formula	theory	remark	Allen-Feldman thermal conductivity at 300 K [W/(m K)]	thermal diffusivity at 300 K [mm²/s]
amorphous Si72Y28 oxynitride with 48% N	r2SCAN+rVV10	a learned potential made the glass; this method failed its lab check; its conductivities tend to be low	0.879	0.423
amorphous In59Ga22Al19 oxide	r2SCAN+rVV10	a learned potential made the glass; this method failed its lab check; its conductivities tend to be low	0.751	0.305
amorphous Si$_{0.69}$Ca$_{0.31}$O$_{x}$N$_{y}$ (N/(N+O) = 0.45)	r2SCAN+rVV10	a learned potential made the glass; this method failed its lab check; its conductivities tend to be low	0.977	0.477
amorphous La$_{0.53}$Zr$_{0.4}$Ge$_{0.07}$O$_{1.735}$	r2SCAN+rVV10	a learned potential made the glass; this method failed its lab check; its conductivities tend to be low	0.769	0.340